DFT results

*HfNI₂ + *H → *HfNI + *HI on the mixed Hf/N-terminated HfN(100) surface was studied in RPBE//rev-vdW-DF2 (remark: close to its periodic image, so may depend on the cell's size; freeing the products takes more than this barrier; the path's real top is probably higher; only an estimate, as no saddle converged; a reactant or product has no intact minimum), where its activation barrier with respect to the separately adsorbed reactants equals 3.20 eV. the reaction Rh(C2H4)2(Cp)* + H* → Rh(C2H4)2* + CpH* on Rh(211) precovered with 11.2 H per nm² (1.78 nm² cell) was studied in r2SCAN+rVV10//rev-vdW-DF2 (remark: the same calculation in rev-vdW-DF2 missed its lab check on clean surfaces' barriers; an adsorbate's ring lies on the surface, and has nearly left its metal; an adsorbed state may be short-lived; only an estimate, as no saddle converged; the slab's lower magnetic state isn't used), where its activation barrier with respect to the separately adsorbed reactants equals 0.71 eV. Within optB88-vdW//rev-vdW-DF2, the reaction Ru(dmpd)2* + O* → Ru(CH3C(CH)CHC(CH2)CH3)(dmpd)* + OH* on Ru(0001) precovered with 7.5 O per nm² (1.59 nm² cell, dmpd: 2,4-dimethylpentadienyl) (remark: the same calculation in rev-vdW-DF2 missed its lab check on clean surfaces' barriers) is found to have an activation barrier with respect to the separately adsorbed reactants of 1.33 eV. the reaction Ir(EtCp)(cod)* + O* → Ir(cyclo[C(CHCH3)CHCHCHCH])(cod)* + OH* on Ir(211) precovered with 7.7 O per nm² (1.82 nm² cell, cod: 1,5-cyclooctadiene) was studied in optB88-vdW//rev-vdW-DF2 (remark: the same calculation in rev-vdW-DF2 missed its lab check on clean surfaces' barriers), where its activation barrier with respect to the separately adsorbed reactants equals 0.82 eV. the reaction Al(CH3)2Cl* + CuCl* → Al(CH3)2Cl2* + Cu* on Al/Cu-terminated η2-CuAl(001) (axes b < c < a) was studied in RPBE//rev-vdW-DF2, where its activation barrier with respect to the separately adsorbed reactants equals 1.16 eV. N₂H₄* + Cl* → NH₂NH* + HCl* on Mo(321) (7.2 Cl/nm² precoverage) (A = 1.11 nm²) was studied in RPBE//rev-vdW-DF2 (remark: the barrier may be too high, as the path starts above the reactants' lowest state), where its activation barrier with respect to the separately adsorbed reactants equals 1.65 eV and its reverse reaction barrier with respect to separately adsorbed products equals 0.37 eV. Within rev-vdW-DF2, the reaction HF* + O* → OH* + F* on Al/Cu-terminated θ-CuAl2(101) (remark: this method missed its lab check) is found to have an activation barrier with respect to the separately adsorbed reactants of 0.02 eV. the reaction ZrCl4* + AlH3* → AlH3Cl* + ZrCl3* on Al-terminated D023-ZrAl3(110) was studied in optB88-vdW//rev-vdW-DF2 (remark: the same calculation in rev-vdW-DF2 missed its lab check), where its activation barrier with respect to the separately adsorbed reactants equals 1.24 eV. Within RPBE//rev-vdW-DF2, adsorbed RuF₅ reacting with adsorbed H to give adsorbed RuF₄ plus adsorbed HF on the Al-terminated (100) surface of RuAl precovered with 14.9 H per nm² (A = 1.07 nm²) (remark: the layer rearranges into a higher form than its reference, and a lower one may exist; only an estimate, as no saddle converged) is found to have an activation barrier with respect to the separately adsorbed reactants of 2.64 eV. AlCl₂* + NiCl₂* → AlCl₃* + NiCl* on NiAl(100) (Al termination) was studied in rev-vdW-DF2 (remark: this method missed its lab check; the saddle has no imaginary mode on a rigid slab; the saddle is only one stage's, and another may be higher; DFT didn't follow the whole path), where its activation barrier with respect to the separately adsorbed reactants equals 0.28 eV. Within r2SCAN+rVV10//rev-vdW-DF2, the reaction Ti(CH3)2Cp2* + H* → Ti(CH3)Cp2* + CH4* on Si/Ti-terminated C54-TiSi2(131) (axes a < b < c) (remark: the same calculation in rev-vdW-DF2 missed its lab check; only an estimate, as no saddle converged) is found to have an activation barrier with respect to the separately adsorbed reactants of 0.92 eV. PtF₆* + H* → PtF₅* + HF* on Pt(111) was studied in rev-vdW-DF2 (remark: this method missed its lab check; the path may rise further; only an estimate, as no saddle converged), where its activation barrier with respect to the separately adsorbed reactants equals 0.47 eV. the reaction Ti(CH3)Cl3* + Al* → Ti(CH3)Cl2* + AlCl* on Al-terminated γ-TiAl(110) precovered with 17.5 Al per nm² (A = 1.37 nm²) was studied in r2SCAN+rVV10//rev-vdW-DF2 (remark: the same calculation in rev-vdW-DF2 missed its lab check on clean surfaces' barriers; the energy of spin polarization is rev-vdW-DF2's; only an estimate, as no saddle converged; the slab's lower magnetic state isn't used; the top lies below the separated reactants or products), where its activation barrier with respect to the separately adsorbed reactants equals -0.13 eV. Within rev-vdW-DF2, the reaction Ni(Me-amd)2* + H* → Ni(Me-amd)* + HMe-amd* on Al-terminated Ni2Al3(10-11) (HMe-amd: N,N'-dimethylacetamidine, Me-amd: N,N'-dimethylacetamidinate) (remark: this method missed its lab check; the saddle is only one stage's, and another may be higher; a lower path, on which other bonds change too, may exist; the barrier may be far too high, as the path may not begin at the reactant's lowest pose; DFT didn't follow the whole path) is found to have an activation barrier with respect to the separately adsorbed reactants of 1.47 eV. the step MoF₅* + Si* → MoF₄* + SiF* on Mo₅Si₃(110) with Si termination was studied in rev-vdW-DF2 (remark: this method missed its lab check; a much lower path may exist), where its activation barrier with respect to the separately adsorbed reactants equals 1.27 eV.